(101)-oriented α-cristobalite SiO2 with a single-silanol surface concentration of 4.9 × 10¹⁴ cm⁻², adsorbed product of the step O-Ru(C5H5)(CO)2* + H2O → O-Ru(OH)(CO)2* + CpH (earlier: RuCpEt(CO)2 binds at O-H and loses Et as C2H6), coverage 0.61 per nm²; r2SCAN on r2SCAN+rVV10 geometries (remark: the product may have lower forms); vacuum-level shift upon adsorption (vs. the adsorbate-free surface) -0.32 eV
Si(100)-(2×1), with one OH and one H on each dimer, and every OH on the same side of the row, reacted acetic acid (inserted into a surface Si-Si bond), coverage 0.85 per nm²; r2SCAN on r2SCAN+rVV10 geometries (remark: other products may be lower); vacuum-level shift upon adsorption (vs. the adsorbate-free surface) -0.32 eV
(-111)-oriented monoclinic HfO2 after surface hydroxylation (2.3 × 10¹⁴ terminal and 2.3 × 10¹⁴ bridging OH groups/cm²), intact adsorbed PH3, coverage 0.76 per nm²; r2SCAN on r2SCAN+rVV10 geometries; vacuum-level shift upon adsorption (vs. the adsorbate-free surface) -0.35 eV
pristine α-Al2O3(0001), reacted Si2H6 (split into H5Si2 (on O) and H (on Al)), coverage 0.73 per nm²; r2SCAN on r2SCAN+rVV10 geometries (remark: other products may be lower); vacuum-level shift upon adsorption (vs. the adsorbate-free surface) -0.13 eV
β-Si3N4(0001) with 6.0 OH and 6.0 NH per nm², reacted Hf(NMe2)4 (turned into C8H25HfN4 (with H from the slab, on O)), coverage 0.67 per nm²; r2SCAN on r2SCAN+rVV10 geometries (remark: the surface is metastable, as it has a lower form; other products may be lower); vacuum-level shift upon adsorption (vs. the adsorbate-free surface) -0.64 eV